oxygen vacancy near the a-ZrO2/a-Al2O3 interface, 0.1 Å into the amorphous Al2O3 from interface 1 by HISS (remark: one site in one model; the glass itself may hold the carrier; the same calculation in HSE06 missed its lab check) => Fermi level above the amorphous ZrO2 VBM at which charge states -1 and -2 have equal formation energy 5.82 eV
oxygen vacancy near the a-ZrO2/a-SiO2 interface, 4.7 Å into the amorphous ZrO2 from interface 2, at a site bonded to 2 Zr by HSE06 (remark: one site in one model; a metastable level; the glass itself may hold the carrier; includes a wider rearrangement of the stack; not converged with the cell's size; an unsure charge correction; a lower structure may be missing; this method missed its lab check) => Fermi level above the amorphous ZrO2 VBM at which charge states +2 and +1 have equal formation energy 4.55 eV, trap level (+2/+1) below E_C of a-ZrO2 0.51 eV, Fermi level above the amorphous SiO2 VBM at which charge states +2 and +1 have equal formation energy 5.10 eV, trap level (+2/+1) below E_C of a-SiO2 2.38 eV